First-principles data

When the reaction O-MoCl4* + SiH4 → O-MoHCl3* + SiH3Cl (ligand swap with a co-reactant; following O-H* + MoCl5 → O-MoCl4* + HCl; the grafted Mo is bonded to one O of the surface) on α-cristobalite SiO2(101) with 4.9 single silanols per nm² (1.63 nm² cell) is calculated with transition-state theory on HSE06-D3(BJ)//r²SCAN+rVV10 with a ωB97M-V cluster correction (remark: not checked against measurements), the log10 of the reaction rate per free site in s⁻¹ from the gas at 1 Torr and 100 °C is -5.1, the log10 of the reaction rate per free site in s⁻¹ from the gas at 1 Torr and 200 °C is -3.5, the log10 of the reaction rate per free site in s⁻¹ from the gas at 1 Torr and 300 °C is -2.5, the log10 of the reaction rate per free site in s⁻¹ from the gas at 1 Torr and 400 °C is -1.7 and the common logarithm of the rate constant in s⁻¹ for the adsorbed reactant to cross the barrier at 100 °C is 3.2. When the reaction H2S(g) → SH* + H* (dissociative adsorption) at two neighbouring rebonded atoms at a step's foot (bare Si and bare Si) on otherwise H-covered Si(001)-2×1 with rebonded SB steps (4.73 nm² cell) is calculated with transition-state theory on r²SCAN+rVV10 (remark: this method missed its lab check on barriers; a lower path may exist; the saddle may be that of another motion), the log10 of the reaction rate per free site in s⁻¹ from the gas at 1 Torr and 1000 °C is 4.7.